Computed values

LaHfTa<sub>5</sub>Mo<sub>3</sub> intermetallic (space group P4/nmm); DFT (r2SCAN); energy above competing phases 46 meV/atom; states at Fermi level 0.93 per eV per atom
TlSbF<sub>8</sub> (space group P2<sub>1</sub>); r2SCAN+rVV10; energy above competing phases 35 meV/atom
potassium mercury fluoride (KHgF<sub>3</sub>) (space group R3m); DFT (r2SCAN); energy above competing phases 25 meV/atom
Cu2SiSe3 (space group Cc); r2SCAN+rVV10; energy above competing phases 30 meV/atom; cohesive energy 3.86 eV/atom
Mg2NiSi (space group P63/mmc); DFT (r2SCAN); energy above competing phases 62 meV/atom; states at Fermi level 0.36 per eV per atom
RbBF<sub>4</sub> (space group P4<sub>2</sub>/nmc); DFT (r2SCAN); energy above competing phases 11 meV/atom
sodium aluminum titanium oxide (NaAl<sub>3</sub>Ti<sub>2</sub>O<sub>9</sub>) (space group R-3); DFT (r2SCAN); energy above competing phases 74 meV/atom
lithium radium barium hydride (Li<sub>2</sub>RaBaH<sub>6</sub>) (space group P4/mmm); DFT (r2SCAN); energy above competing phases 1 meV/atom
lithium zinc indium oxide (Li<sub>2</sub>ZnIn<sub>2</sub>O<sub>5</sub>) (space group Cm); DFT (r2SCAN); energy above competing phases 32 meV/atom
lanthanum tin iodide (LaSnI) (space group R-3m); r2SCAN+rVV10; energy above competing phases 142 meV/atom; states at Fermi level 0.36 per eV per atom
ScNi3Ru3P4 (space group P-6); DFT (r2SCAN); energy above competing phases 3 meV/atom; states at Fermi level 0.50 per eV per atom
KBaSrPt intermetallic (space group P3m1); r2SCAN+rVV10; energy above competing phases 38 meV/atom; states at Fermi level 0.49 per eV per atom
La<sub>2</sub>TbAl<sub>6</sub> intermetallic (space group P6/mmm); DFT (r2SCAN); energy above competing phases 55 meV/atom; states at Fermi level 0.47 per eV per atom
lithium barium oxide (Li<sub>2</sub>BaO<sub>2</sub>) (space group I4/mcm); DFT (r2SCAN); energy above competing phases 81 meV/atom
ThClF3 (space group Pnma); r2SCAN+rVV10; energy above competing phases -14 meV/atom
protactinium nickel gallium telluride (Pa<sub>2</sub>NiGa<sub>4</sub>Te<sub>2</sub>) (space group I4/mmm); DFT (r2SCAN); energy above competing phases 21 meV/atom; states at Fermi level 0.70 per eV per atom